DFT results

fluorite-type SnO₂ (#225) by DFT-PBE -> formation energy -1.39 eV/atom; vs observed: SnO2 (tetragonal, P42/mnm): formation enthalpy = -581 kJ/mol (293 K)